DFT results

1. La2Ir4InAs3 (P-4m2): r2SCAN meta-GGA optical absorption per unit volume of a small spherical particle in water between 400 and 700 nm 13 μm²/μm³, optical absorption per unit volume of a small spherical particle in water between 700 and 1350 nm 5.6 μm²/μm³
2. TaNi12Sn3 (P4/mmm): r2SCAN meta-GGA optical absorption per unit volume of a small spherical particle in water between 400 and 700 nm 16 μm²/μm³, optical absorption per unit volume of a small spherical particle in water between 700 and 1350 nm 2.9 μm²/μm³
3. ZnPd2Si2 (C2/m, No. 12): r2SCAN meta-GGA optical absorption per unit volume of a small spherical particle in water between 400 and 700 nm 15 μm²/μm³, optical absorption per unit volume of a small spherical particle in water between 700 and 1350 nm 6.5 μm²/μm³
4. Al4Pd2Sr3 (C2/m, No. 12): r2SCAN meta-GGA optical absorption per unit volume of a small spherical particle in water between 400 and 700 nm 30 μm²/μm³, optical absorption per unit volume of a small spherical particle in water between 700 and 1350 nm 5.1 μm²/μm³
5. Rh2MgCa2 (P4/mbm, No. 127): r2SCAN meta-GGA optical absorption per unit volume of a small spherical particle in water between 400 and 700 nm 16 μm²/μm³, optical absorption per unit volume of a small spherical particle in water between 700 and 1350 nm 5.1 μm²/μm³
6. PdSc3N (Pm-3m, No. 221): r2SCAN meta-GGA optical absorption per unit volume of a small spherical particle in water between 400 and 700 nm 15 μm²/μm³, optical absorption per unit volume of a small spherical particle in water between 700 and 1350 nm 11 μm²/μm³
7. InPt4 (I4/m, No. 87): r2SCAN meta-GGA optical absorption per unit volume of a small spherical particle in water between 400 and 700 nm 16 μm²/μm³, optical absorption per unit volume of a small spherical particle in water between 700 and 1350 nm 3.7 μm²/μm³
8. RhAg8 (I4/mmm): r2SCAN meta-GGA optical absorption per unit volume of a small spherical particle in water between 400 and 700 nm 24 μm²/μm³, optical absorption per unit volume of a small spherical particle in water between 700 and 1350 nm 4.0 μm²/μm³
9. Th6PSe3S2 (C2/m): r2SCAN+rVV10 optical absorption per unit volume of a small spherical particle in water between 400 and 700 nm 41 μm²/μm³, optical absorption per unit volume of a small spherical particle in water between 700 and 1350 nm 3.9 μm²/μm³
10. Pt5Zn2Sn (Pbam): r2SCAN meta-GGA optical absorption per unit volume of a small spherical particle in water between 400 and 700 nm 15 μm²/μm³, optical absorption per unit volume of a small spherical particle in water between 700 and 1350 nm 2.3 μm²/μm³
11. AlRuSc4 (C2/c, No. 15): r2SCAN meta-GGA optical absorption per unit volume of a small spherical particle in water between 400 and 700 nm 18 μm²/μm³, optical absorption per unit volume of a small spherical particle in water between 700 and 1350 nm 6.4 μm²/μm³
12. RuW8 (I4/mmm, No. 139): r2SCAN meta-GGA optical absorption per unit volume of a small spherical particle in water between 400 and 700 nm 11 μm²/μm³, optical absorption per unit volume of a small spherical particle in water between 700 and 1350 nm 4.6 μm²/μm³
13. CoSc4Ge8 (Pmm2, No. 25): r2SCAN meta-GGA optical absorption per unit volume of a small spherical particle in water between 400 and 700 nm 13 μm²/μm³, optical absorption per unit volume of a small spherical particle in water between 700 and 1350 nm 5.8 μm²/μm³
14. BaSrMg2Sn2 (P-3m1): r2SCAN meta-GGA optical absorption per unit volume of a small spherical particle in water between 400 and 700 nm 16 μm²/μm³, optical absorption per unit volume of a small spherical particle in water between 700 and 1350 nm 2.6 μm²/μm³
15. Pt3CaP (P4mm, No. 99): r2SCAN meta-GGA optical absorption per unit volume of a small spherical particle in water between 400 and 700 nm 17 μm²/μm³, optical absorption per unit volume of a small spherical particle in water between 700 and 1350 nm 4.2 μm²/μm³
16. BiSnCa (Cmcm, No. 63): r2SCAN+rVV10 optical absorption per unit volume of a small spherical particle in water between 400 and 700 nm 18 μm²/μm³, optical absorption per unit volume of a small spherical particle in water between 700 and 1350 nm 4.3 μm²/μm³
17. BaIr2Ge2 (Fddd): r2SCAN meta-GGA optical absorption per unit volume of a small spherical particle in water between 400 and 700 nm 15 μm²/μm³, optical absorption per unit volume of a small spherical particle in water between 700 and 1350 nm 9.1 μm²/μm³
18. AuAg2La2 (Amm2, No. 38): r2SCAN meta-GGA optical absorption per unit volume of a small spherical particle in water between 400 and 700 nm 30 μm²/μm³, optical absorption per unit volume of a small spherical particle in water between 700 and 1350 nm 5.0 μm²/μm³
19. Ca2HfPt4Si3 (P-4m2): r2SCAN meta-GGA optical absorption per unit volume of a small spherical particle in water between 400 and 700 nm 18 μm²/μm³, optical absorption per unit volume of a small spherical particle in water between 700 and 1350 nm 8.8 μm²/μm³
20. ZnMg2Y3 (P4/mmm, No. 123): r2SCAN meta-GGA optical absorption per unit volume of a small spherical particle in water between 400 and 700 nm 20 μm²/μm³, optical absorption per unit volume of a small spherical particle in water between 700 and 1350 nm 6.2 μm²/μm³
21. Mg5La6Ca (Cmmm, No. 65): r2SCAN meta-GGA optical absorption per unit volume of a small spherical particle in water between 400 and 700 nm 23 μm²/μm³, optical absorption per unit volume of a small spherical particle in water between 700 and 1350 nm 4.5 μm²/μm³
22. Au4Mg2Ba3 (C2/m, No. 12): r2SCAN meta-GGA optical absorption per unit volume of a small spherical particle in water between 400 and 700 nm 41 μm²/μm³, optical absorption per unit volume of a small spherical particle in water between 700 and 1350 nm 5.8 μm²/μm³
23. Rh3Nb2Ti (Cmmm, No. 65): r2SCAN meta-GGA optical absorption per unit volume of a small spherical particle in water between 400 and 700 nm 9.9 μm²/μm³, optical absorption per unit volume of a small spherical particle in water between 700 and 1350 nm 4.2 μm²/μm³
24. InCoLa4 (C2/m, No. 12): r2SCAN meta-GGA optical absorption per unit volume of a small spherical particle in water between 400 and 700 nm 16 μm²/μm³, optical absorption per unit volume of a small spherical particle in water between 700 and 1350 nm 4.7 μm²/μm³